{"formula": "AlGaN2", "sg": "C222", "case": "Hg substituting for Al, -1.5% (110) biaxial strain ({100} of the parent cubic lattice), 1 out of 8 replaced", "xc": "r²SCAN", "remark": "doubtful", "net spin moment of the cell [μB]": 0.935}